Computed values

crystal  case  method  remark  log10 of the rate constant of the reaction from the adsorbed state in s⁻¹ (250 °C)
bare Ru(10-10)  reaction Hf(NMe2)4 → Hf(NMe2)3* + NMe2* (Hf(NMe2)4 = tetrakis(dimethylamido)hafnium) at a full inhibitor layer of aniline (bound by aniline → C6H6N* + ½ H2; 3.3 per nm²), 0.92 nm² cell, gas at 10 Pa  transition-state theory on optB88-vdW//r2SCAN+rVV10  not checked against measurements; crowded by its periodic images; its electronic state is in doubt; r2SCAN+rVV10's magnetism here may be an artefact; the inhibitors move aside, over an unknown barrier; with estimated vibrations  -19.1